First-principles data

## V2CO in R-3m, #166
DFT-LDA results
volume: 8.8 Å³ per atom

## Fe4Pt3Pd in Cmmm, #65, biaxially strained by +0.5% in the (010) plane
EAM (force field) results
volume: 13.0 Å³ per atom

## ZnSiN2 (zinc silicon nitride) in R3m, #160
PBE+D3(BJ) results
volume: 10.5 Å³ per atom

## Ta6NbC7 in R-3m, #166, pressurized to 3 GPa
MACE-MPA-0 (machine-learned potential) results
volume: 11.1 Å³ per atom